First-principles data

* BaO [F-43m]: rigid-ion Morse (force field) relative energy E_rel (reference: P63/mmc structure) 282.3 meV atom⁻¹
* rhombohedral Hf2CS [R-3m]: r2SCAN relative energy E_rel (reference: P63/mmc structure) 86.19 meV atom⁻¹
* cubic magnesium monoxide (MgO) [F-43m]: PET-MAD-S 1.6 (machine-learned potential) relative energy E_rel (reference: P63/mmc structure) 87.68 meV atom⁻¹
* c-boron nitride: LDA (remark: doubtful: it includes the strain energy of another functional's geometry) relative energy E_rel (reference: P63/mmc structure) -62.17 meV atom⁻¹